Simulation summary

Compound; Symmetry; System; Functional; Remark; Result; observed
ordered Al0.75In0.25P; Pm-3m; -; GGA-PBEsol; -; volume 17.2 Å³/atom; -
tetragonal ZrO2; -; +2% uniaxial strain along [110], other dimensions held; GGA-PBEsol; -; calculated VBM–CBM gap 3.78 eV; unstrained ZrO2 (tetragonal, P42/nmc): band gap = 5.8 eV
In2AlSbAs2; Imm2; on the lattice of In2GaSbAs2; GGA-PBEsol; -; lowest optical phonon frequency at Γ (imaginary shown as negative) 48.86 1/cm; -
ordered Ga0.5Al0.5As0.5Sb0.5; R3m; +2% biaxial strain in the (10-10) plane; GGA-PBEsol; without LO-TO splitting; maximum zone-center phonon frequency (no LO-TO splitting) 318 1/cm; -
δ-MoN; P63mc; -2.4% biaxial strain in the (0001) plane; GGA-PBE; -; "average DOS within approximately ±0.4 eV of the Fermi level 0.438 states/eV per atom; energy relative to the unstrained structure 23.64 meV/atom; average in-plane stress (σxx + σyy)/2 (tensile > 0) -15.59 GPa"; -
LuNiP; F-43m; -; PBE+U; -; "Hill shear modulus 46.51 GPa; Hill-averaged Young's modulus 123.3 GPa; C11 199.9 GPa; C12 76.55 GPa; C44 38.46 GPa"; -
LiAg3Ir2O6; C2/m; -3% uniaxial strain along [010], other dimensions held; MACE-MPA-0 (machine-learned potential); -; "energy relative to the unstrained structure 4.503 meV/atom; applied uniaxial stress (σ > 0 for tension) -3.705 GPa"; -
GaAl2As2P; P3m1; -; r²SCAN+D4; -; volume 21.8 Å³/atom; -
SnSi2Ge3; P3m1; at 2 GPa; GGA-PBE; -; average DOS within approximately ±0.2 eV of the Fermi level 0.049 states/eV per atom; -
1T-NbSe2; -; -2% biaxial strain in the (0001) plane; GFN1-xTB (tight binding); -; lowest optical phonon frequency at Γ (imaginary shown as negative) 112.0 1/cm; -
ZrSn3Se8; P-3m1; +1.5% biaxial strain in the (0001) plane; rVV10; -; "cell parameter a 3.959 Å; c 24.06 Å; density 5.487 g/cm^3; mean nearest-neighbor separation 2.782 Å; d_min(Se–first shell) 2.754 Å; longest center-to-vertex distance in the Se coordination polyhedron 2.792 Å"; -
Fe; I4/mmm; +6.75% shear strain between [100] and [001]; GGA-PBE; -; magnetic moment per atom 0.00 Bohr magnetons per atom; Fe (bct, I4/mmm): saturation moment per atom = 2.2 μB (40 K, 0.8 nm film on MgO(001), Au capped, polarised neutron reflection)
Ge3SiO8; C2/m; +1% uniaxial strain along [001]; rigid-ion Morse (force field); -; "energy relative to the unstrained structure 0.968 meV/atom; applied uniaxial stress (σ > 0 for tension) 3.374 GPa"; -
ordered Sn0.2Si0.8C; R3m; -; GGA-PBEsol; -; me* 0.39 m₀; -
SnGeO4; Cmmm; at 5 GPa; SevenNet-l3i5 (machine-learned potential); -; volume 10.9 Å³/atom; -
PbCd3Se4; R3m; -; optB88-vdW; -; me* 0.18 m₀; -